At the r2SCAN meta-GGA level, Sc migration by the vacancy mechanism in Zr (P63/mmc) (on Zr's site, paired with a vacancy of Zr) shows a m_Sc, lowest-energy state of 0 Bohr magnetons, a defect-induced volume change upon relaxation, lowest-energy state of -9.7 Å3 and a minimum Sc-Zr distance in the ground state of 3.18 Å.